DFT results

PBEsol+D3(BJ) run on I8Br3Cl (P1) (remark: doubtful: it includes the strain energy of another functional's geometry) finished: ΔE_mix vs. P1 I₂Br and P1 I₂Cl = 3.484 meV per atom